First-principles data

We ran r2SCAN on HSE06 geometries on As substituting for N complexed with a vacancy on the N sublattice in wurtzite GaN (charge 0, spin 1/2, about Cs symmetry, nucleus: Ga with 4 N at 1.94 to 1.95 Å, 3.2 Å from the atom with the most spin, mean of 2 alike) and found that its quadrupole coupling eQVzz/h of ⁶⁹Ga is -2.69 MHz and its net spin on the atom (in its Voronoi cell) is 0.006 electrons.